{"compound": "Au4Co4Ti5Hf3", "space_group": "No. 8", "method": "BEEF-vdW", "average DOS within approximately ±0.4 eV of the Fermi level [states/eV per atom]": 0.833}
{"compound": "GaPt3Ba2", "space_group": "No. 25", "system": "neutral vacancy on the platinum sublattice (next to 3 Pt), simulation box of 24 atoms", "method": "r2SCAN", "mean outward relaxation of the nearest neighbours around the defect [angstrom]": 0.199, "maximum host-atom displacement [angstrom]": 0.306}
{"compound": "MgGa2SnN4", "space_group": "Pm", "system": "neutral Mg vacancy, 32-atom cell", "method": "HSE06", "computed widest gap in the density of states around EF [eV]": 0.841, "computed HOMO-LUMO energy gap ΔEHL [eV]": 0.841, "cell spin magnetic moment [μ_B]": 2, "largest local spin magnetic moment μ_spin [μ_B]": 0.693}
{"compound": "Sr4Ti4O11", "space_group": "Pmm2", "method": "PBEsol", "average volume per atom [Å^3/atom]": 12.4}
{"compound": "IrV2Ti2(110) surface", "space_group": "No. 139", "system": "8.6 Å thin film", "method": "r2SCAN", "E_surf [J/m2]": 2.39}
{"compound": "Ni4PdPt2", "space_group": "No. 160", "method": "r2SCAN", "heat of formation [eV atom⁻¹]": 0.01}
{"compound": "CdThNAs", "space_group": "No. 166", "method": "r2SCAN+rVV10", "computed widest gap in the density of states around EF [eV]": 0.766, "computed HOMO-LUMO energy gap ΔEHL [eV]": 0.766}
{"compound": "TiGeO4", "space_group": "C2/m", "system": "(110) surface, 10.5 Å film", "method": "rigid-ion Morse (force field)", "E_surf [J/m2]": 1.51}
{"compound": "eldfellite (FeNaS2O8)", "method": "PBEsol+DMFT", "remark": "not the ground state", "maximum long-time d-shell magnetic moment in the paramagnetic phase [μ_B]": 4.727, "largest equal-time local magnetic moment of any d shell [μ_B]": 4.752}
{"compound": "La2Au", "space_group": "Pnma", "system": "(001) surface, 4.7 Å film", "method": "HSE03", "computed E_gap [eV]": 0.00}
{"compound": "In3Al3N4P2", "space_group": "P1", "system": "neutral N vacancy (next to 1 Al), 24-atom cell", "method": "HSE06", "computed HOMO-LUMO energy gap ΔEHL [eV]": 0.000}
{"compound": "TlAgO2", "space_group": "No. 166", "method": "MGGAC", "average DOS within approximately ±0.2 eV of the Fermi level [states/eV per atom]": 0.211, "average electron speed at the Fermi level [10⁵ m/s]": 1.985}